HSE06 on r²SCAN geometries run on InGaZnO4 in the amorphous state, Zn atom (neighbours O at 1.94, 1.96 and 2.08 Å; H at 1.58 Å; nearest metal Zn at 3.02 Å; 1.58 Å from the defect) at interstitial H (charge -1; as H on metal; nearest metals Zn at 1.6 Å, Zn at 1.7 Å, Zn at 3.0 Å, Ga at 3.1 Å and Zn at 3.2 Å) (remark: such values missed their lab check; a learned potential made the glass; usually not the lowest form at this charge) finished: electric quadrupole interaction constant C_Q(⁶⁷Zn) = -20.7 MHz, electric field gradient asymmetry parameter = 0.60